Computed values

| Compound | Symmetry | Theory | E_above_hull [meV/atom] | Calculated density [g cm⁻³] | measured |
|---|---|---|---|---|---|
| MnO$_{3}$Sc | P6$_{3}$cm, #185 | r2SCAN+U | 0.0 | 4.47 | density = 4.48 g/cm³ (hexagonal, LuMnO3 type, X-ray) |